{"compound": "Fe6Co4NiPt", "space_group": "No. 12", "method": "PBEsol", "lowest optical phonon at the zone centre (negative if imaginary) [cm⁻¹]": -81.74}
{"compound": "ordered Mg0.2Zn0.8Se0.6Te0.4", "space_group": "No. 8", "system": "+2% equibiaxial strain in (001), other strain components zero", "method": "r²SCAN", "lowest optical phonon at the zone centre (negative if imaginary) [cm⁻¹]": 52.40, "mean electronic relative permittivity": 6.512, "long-wavelength refractive index (mean over directions)": 2.552}
{"compound": "Ti3NiPd2Ge3", "space_group": "No. 38", "system": "ε_[100] = +1.5%, uniaxial", "method": "r²SCAN", "lowest optical phonon at the zone centre (negative if imaginary) [cm⁻¹]": 84.46}
{"compound": "Hg3CdSeTe3", "space_group": "Pmm2", "system": "on the lattice of Hg3ZnSeTe3", "method": "PET-MAD-S 1.6+D3(BJ) (machine-learned potential)", "lowest optical phonon at the zone centre (negative if imaginary) [cm⁻¹]": 11.63}
{"compound": "MoSSe", "space_group": "No. 8", "system": "+2.25% equibiaxial strain in (100), other strain components zero", "method": "rVV10", "lowest optical phonon at the zone centre (negative if imaginary) [cm⁻¹]": 110.3}
{"compound": "NiAgIn4", "space_group": "No. 123", "system": "under 6 GPa pressure", "method": "HISS", "lowest optical phonon at the zone centre (negative if imaginary) [cm⁻¹]": 86.15}
{"compound": "CrCdGaF6", "space_group": "No. 149", "method": "HSE06", "lowest optical phonon at the zone centre (negative if imaginary) [cm⁻¹]": 53.77}
{"compound": "GeSi5", "space_group": "No. 156", "system": "under 0.5 GPa pressure", "method": "PBEsol", "lowest optical phonon at the zone centre (negative if imaginary) [cm⁻¹]": 83.22, "mean lattice thermal conductivity at 300 K [W/(m K)]": 59.62, "lattice thermal conductivity across the c axis at 300 K [W/(m K)]": 66.32, "lattice thermal conductivity along the c axis at 300 K [W/(m K)]": 46.21, "mean lattice thermal conductivity at 300 K with a single isotope of each element [W/(m K)]": 66.17}